{"formula": "HfCo3", "sg": "R-3m", "xc": "GGA-PBEsol", "magnetisation μ0M in PBEsol [T]": 0.63}